At the PBE+D3(BJ) level, α-LiAlO2 (under biaxial strain of +1% in the (0001) plane) shows a lowest ω_opt(Γ) (< 0 if imaginary) of 252.9 cm-1.
At the r2SCAN level, WTiO4 [Pmn21, no. 31] (4 GPa) shows a longest center-to-vertex distance in the O coordination polyhedron of 2.066 Å and a relative volume variation of -1.530 %.
According to PET-MAD-S 1.6 (machine-learned potential), rock-salt LaAs [Fm-3m] (-1.5% biaxial strain in the (110) plane, other dimensions held) has an E(ε) − E(0) of 6.523 meV atom⁻¹ and an average in-plane stress (σ_xx + σ_yy)/2 (tensile > 0) of -2.445 GPa.
According to PBEsol, In2GeSiO7 [Cm, no. 8] has a K_0 of 130 GPa.
According to rSCAN, wurtzite AlN [P63mc, no. 186] has a Voigt–Reuss–Hill shear modulus of 134.8 GPa, a Young's modulus (Voigt–Reuss–Hill average) of 334.2 GPa, an elastic constant C11 of 415.0 GPa, an elastic constant C12 of 140.9 GPa and an elastic constant C13 of 106.9 GPa. Experimentally, it has a shear modulus of 127 GPa (ceramic, hot pressed, 1% porosity), a Young's modulus of 350 GPa (hexagonal, ceramic), a C11 of 410 GPa (wurtzite, 300 K), a C12 of 149 GPa and a C13 of 99 GPa.
According to Stillinger-Weber (force field), HgZn4S4Se [R3m, no. 160] has a K_0 of 82 GPa.
According to PET-MAD-S 1.6 (machine-learned potential), Ag3Cu3Sn2 [Pmm2, no. 25] has a Voigt–Reuss–Hill shear modulus of 27.37 GPa and a Young's modulus (Voigt–Reuss–Hill average) of 74.97 GPa.
At the PBEsol level, YScIn2N4 [Imma] (Imma order with 46% unlike pairs) shows an average volume per atom of 12.6 Å^3/atom.